DFT results

- CoMo3 (Immm), +0.5% uniaxial strain along [001]: r2SCAN lowest q = 0 optical phonon frequency ν_opt (minus sign if imaginary) 154.4 cm-1
- tetragonal Cs₂TeO₄ (I4/mmm, No. 139): SevenNet-l3i5 (machine-learned potential) (remark: doubtful: it relaxed to a cell whose proportions differ from the given one's by over 8%) lowest q = 0 optical phonon frequency ν_opt (minus sign if imaginary) 59.83 cm-1
- HfNbSe4 (P2/m): HSE06+D3(BJ) lowest q = 0 optical phonon frequency ν_opt (minus sign if imaginary) 91.08 cm-1
- cubic Mg₃BeTe₄ (P4̄3m, No. 215): PET-OMat-S+D3(BJ) (machine-learned potential) lowest q = 0 optical phonon frequency ν_opt (minus sign if imaginary) 52.33 cm-1
- rhombohedral CsLuSSe (R3m, No. 160): PBEsol lowest q = 0 optical phonon frequency ν_opt (minus sign if imaginary) 56.01 cm-1, lattice thermal conductivity at 300 K, averaged over x, y and z 2.897 W/(m·K), κ_L perpendicular to c at 300 K 3.405 W/(m·K), κ_ph ∥ c at 300 K 1.880 W/(m·K), orientation-averaged phonon thermal conductivity at 300 K for isotopically pure material 2.909 W/(m·K)
- monoclinic RbHS (P2₁/m, No. 11): PBEsol lowest q = 0 optical phonon frequency ν_opt (minus sign if imaginary) 29.78 cm-1, relative permittivity ε_r (electronic contribution, averaged over directions) 2.915, polarization-averaged long-wavelength refractive index 1.707
- orthorhombic Cs₂PtCl₂Br₂ (Pmm2, No. 25), -2% biaxial strain in the (001) plane: PET-OMAD-S (machine-learned potential) lowest q = 0 optical phonon frequency ν_opt (minus sign if imaginary) 50.38 cm-1
- monoclinic GaCl₂I (C2/m, No. 12): HSE06+D3 lowest q = 0 optical phonon frequency ν_opt (minus sign if imaginary) 27.96 cm-1
- cubic CeAg₂Ga (Fm3̄m, No. 225): PBEsol+D3 lowest q = 0 optical phonon frequency ν_opt (minus sign if imaginary) 95.64 cm-1
- rhombohedral RbLaSeTe (R3m, No. 160): PBEsol lowest q = 0 optical phonon frequency ν_opt (minus sign if imaginary) 64.42 cm-1, lattice thermal conductivity at 300 K, averaged over x, y and z 1.791 W/(m·K), κ_L perpendicular to c at 300 K 2.131 W/(m·K), κ_ph ∥ c at 300 K 1.109 W/(m·K), orientation-averaged phonon thermal conductivity at 300 K for isotopically pure material 1.807 W/(m·K)
- triclinic AlSeCl₇ (P1, No. 1), at 2 GPa: rVV10 lowest q = 0 optical phonon frequency ν_opt (minus sign if imaginary) 54.55 cm-1
- tetragonal Ga₄AsPSb₂ (I4̄, No. 82), +0.5% uniaxial strain along [100]: PET-OMAD-S (machine-learned potential) lowest q = 0 optical phonon frequency ν_opt (minus sign if imaginary) 67.17 cm-1
- hexagonal CuAgBi (P6₃mc, No. 186), on the lattice of CuInBi: HSE06 lowest q = 0 optical phonon frequency ν_opt (minus sign if imaginary) 21.23 cm-1
- tetragonal La₃Zn₂Al (P4/mmm, No. 123): PBEsol lowest q = 0 optical phonon frequency ν_opt (minus sign if imaginary) 66.41 cm-1
- rhombohedral Mg₂Hg₂S₃Se (R3m, No. 160): r2SCAN lowest q = 0 optical phonon frequency ν_opt (minus sign if imaginary) 19.98 cm-1
- triclinic Ca₂Si₃GeO₁₀ (P1̄, No. 2): r2SCAN lowest q = 0 optical phonon frequency ν_opt (minus sign if imaginary) 106.8 cm-1, relative permittivity ε_r (electronic contribution, averaged over directions) 3.177, polarization-averaged long-wavelength refractive index 1.782
- hexagonal HgScAu₂Si₂ (P6̄m2, No. 187), +4.5% biaxial strain in the (0001) plane: r2SCAN lowest q = 0 optical phonon frequency ν_opt (minus sign if imaginary) 40.32 cm-1
- trigonal InAl₅As₃P₃ (P3m1, No. 156): SevenNet-l3i5 (machine-learned potential) lowest q = 0 optical phonon frequency ν_opt (minus sign if imaginary) 36.34 cm-1
- orthorhombic Sc₂NiBi (Amm2, No. 38): PBEsol lowest q = 0 optical phonon frequency ν_opt (minus sign if imaginary) 76.93 cm-1
- triclinic In₂SnSi₃O₁₁ (P1, No. 1): r2SCAN+D3(BJ) lowest q = 0 optical phonon frequency ν_opt (minus sign if imaginary) 82.99 cm-1
- LaAuSn (P63mc), +2% biaxial strain in the (0001) plane: PET-OMat-S (machine-learned potential) lowest q = 0 optical phonon frequency ν_opt (minus sign if imaginary) 53.77 cm-1
- HfAuAl (P63/mmc): PET-OMat-S (machine-learned potential) lowest q = 0 optical phonon frequency ν_opt (minus sign if imaginary) -34.33 cm-1
- hexagonal ZnO (P6₃mc, No. 186), +0.5% biaxial strain in the (11-20) plane: r2SCAN lowest q = 0 optical phonon frequency ν_opt (minus sign if imaginary) 30.35 cm-1
- triclinic CdZnSi₂SbP₃ (P1, No. 1), at 8 GPa: PBEsol lowest q = 0 optical phonon frequency ν_opt (minus sign if imaginary) 46.34 cm-1